## I_Ni defect 3.3 Å beneath the Ni/Si-terminated (010) surface of NiSi, b < a < c setting
rev-vdW-DF2 results
remark: metastable, as a structure with a displaced host atom lies over 1 eV lower
height of the iodine atom over the uppermost atoms of the pristine surface: -2.96 Å
off-site displacement of I: 0.63 Å
r(I–nearest Ni): 2.42 Å
r(I–nearest Si): 2.62 Å
net charge on iodine (Bader partitioning): -0.27 e
largest atomic displacement in the host lattice: 1.03 Å